At the MS2 level, TiSiO₄ in I4̄ (remark: doubtful) shows a harmonic mean of the directional hole effective masses of 1.675 m_e. According to PBE, Mg6PAs3 in R-3m has a harmonic mean of the directional hole effective masses of 0.461 m_e.